Q: What does HSE06-D3(BJ)//r2SCAN+rVV10 give for the reaction Si-H* + SiH3Cl → Si-SiH3* + HCl on Si(110), with one H on each top Si atom (1.25 nm² cell) (remark: r2SCAN+rVV10 missed its lab check on barriers)?
A: The transition-state energy relative to the adsorbed state is 2.18 eV and the transition-state energy relative to the separated reactants is 1.89 eV.

Task: estimate the HSE06 ΔSCF on r2SCAN geometries result for W at the Ga position in InGaZnO4 (#10) (Ga and Zn ordered in rows, charge +3, atom: O with 1 W at 1.79 Å and 2 Zn at 2.11 Å, 1.8 Å from the defect) (remark: such values missed their lab check).
Answer: O 1s XPS chemical shift vs. the equivalent site in the defect-free crystal 2.60 eV and O 1s core-level binding energy shift relative to the average over O sites in the perfect crystal 2.66 eV

Q: What does RPBE on rescaled PBEsol geometries give for the type-B close-packed step edge with a triangular microfacet on the N-terminated (111) face of TiN (#225) (unreconstructed, one layer high, from the vicinal (331) surface with terraces 6.0 Å wide, lowest-energy edge termination in PBEsol at midway chemical potentials, whose least coordinated atom is N with 3 neighbours, with 0.67 fewer N atoms per period than the crystal and its terraces would have) (remark: such dipoles came out smaller than the few measured ones)?
A: The step dipole moment per repeat unit (positive when it reduces the work function) is 1.474 D.

Task: estimate the PBEsol on r2SCAN geometries result for Ir on W's site in amorphous W36Si14N50 (mean over sites) (remark: not checked against measurements; a learned potential made the glass; some hops don't start from their lowest state; some hops end in hardly any well; the glass settled further at some sites; sites were chosen for an easy hop of the host's atom).
Answer: hopping barrier to a neighbouring vacant W site 1.30 eV